Simulation summary

According to GGA-PBEsol, MgGa2O4 [R3m, #160] has an average high-frequency dielectric constant of 3.912, a direction-averaged n(0) of 1.978 and a linear birefringence (e-ray index minus o-ray index) of -0.039. In the lab, MgGa2O4 (spinel, Fd-3m) shows a refractive index of 2 (single crystal, at 300 nm, ellipsometry).
According to MS-PBEl, a neutral Al vacancy in Mg2RhAl4Ge2 [C2/m] (36-atom cell) has a density of states within about 0.4 eV of the Fermi energy of 0.211 states/eV per atom.
According to Hartree-Fock, substitutional As on the O site (As_O) (1-fold site) in tetragonal PbTiO3 (1 in 18) (remark: doubtful: the cell isn't fully relaxed) has a M_tot per cell of 1 μ_B and a largest local magnetic moment (spin contribution) of 0.458 μ_B.
According to rev-vdW-DF2, Hf2TaSe6 [C2/m] has a lowest zone-center optical phonon frequency (negative if imaginary) of 50.13 1/cm.
According to HSE, ordered Ga0.5Al0.5P(001) [P2/m, #10] (19.4 Å film) has an electron affinity (EA) of 3.8 eV.
At the r²SCAN level, a neutral N interstitial (N_i) in Sc4In3AlN8 [Pm, #6] (32-atom cell, from the pure elements) shows a formation energy of 3.2 eV.
At the BEEF-vdW level, substitutional Ga on the Si site (Ga_Si) in Fe2Si [P-3m1, #164] (1 in 12) shows a density of states within about 0.4 eV of the Fermi energy of 0.661 states/eV per atom, a spin polarisation near the Fermi level of 26.98 %, a M_tot per cell of 23.28 μ_B and a largest local magnetic moment (spin contribution) of 2.523 μ_B.
At the r²SCAN level, SrPd4Si4(101) [I4/m, #87] (8.0 Å film) shows an average nearest-neighbor distance of 2.444 Å, a slab thickness d between the centres of the outermost atoms of 6.606 Å and a minimum nearest-neighbour distance of 2.336 Å.
At the r²SCAN level, substitutional vanadium on the Ag site (site 2 of 2) in Ag3AsS4 [Pmn2_1, #31] (1 in 12) shows an energy of substitution of -1.6 eV.
According to SevenNet-0 (machine-learned potential), SrZn2P2 [I4/mmm, #139] has a lowest zone-center optical phonon frequency (negative if imaginary) of 51.31 1/cm.
At the r²SCAN level, K substituting for Rb in RbGaCr2O8 [C2/m] (1 in 4) shows an energy of substitution of 0.1 eV.
At the r²SCAN level, Ge substituting for As in Al3P2As [P3m1] (1 in 4) shows an a of 3.904 Å, a unit-cell parameter c of 9.694 Å, an average distance from the dopant site to its 4 nearest neighbors of 2.454 Å and a volume change per atom of 0.332 %.
According to r2SCAN+D3(BJ)-ATM, the (11-20) surface of VTlF2 [R-3m] (9.8 Å film) (remark: doubtful: it includes the strain energy of another functional's geometry) has a surface energy σ of 0.7 J/m².
According to r²SCAN, In2Ga2AlAs5(100) [I-4m2, #119] (4.1 Å film) has an ionisation energy of 5.4 eV.
According to GGA-PBEsol, IrCo4Ni2(11-20) [R3m, #160] (6.3 Å film) has a work function of 4.6 eV.
At the rVV10 level, AuBe5-type UPt5 shows a magnetization M of 0.1 μ_B/atom.
At the rVV10 level, a sheet of AgNCO [P21/m] (3 layers) shows an electron band mass of 1.79 m_0.
According to optB88-vdW, the (101) surface of Ti4SiBi2 [I4/mcm] (11.1 Å film) has a density of states within about 0.2 eV of the Fermi energy of 1.075 states/eV per atom.
According to r2SCAN+SOC, HfZrSn(10-10) [P-62m, #189] (13.3 Å film) has a density of states within about 0.2 eV of the Fermi energy of 0.789 states/eV per atom.
According to GGA-PBEsol, ScTi2Fe3(101) [P4/mmm, #123] (11.2 Å film) has a magnetization M of 0.2 μ_B/atom.
At the HSE level, V3Ag2(110) [I4/mmm, #139] (4.2 Å film) shows a work function of 4.2 eV.
At the GGA-PBEsol level, a neutral Te vacancy in CsAuTe2Se [C2/c] (40-atom cell, from the pure elements) shows a formation energy of 0.3 eV.
At the HSE level, Y2CuGa [P4/mmm] shows a density of states within about 0.4 eV of the Fermi energy of 0.510 states/eV per atom.
At the vdW-DF2 level, BaPdZnSb2(110) [P4/nmm, #129] (4.8 Å film) (remark: doubtful) shows a density of states within about 0.2 eV of the Fermi energy of 0.654 states/eV per atom.